{"formula": "Ag2 Hf2 Sc1 Y1", "sg": "P-1", "xc": "r2SCAN", "mean bond length at the Y site for 12-fold coordination [Å]": 3.184}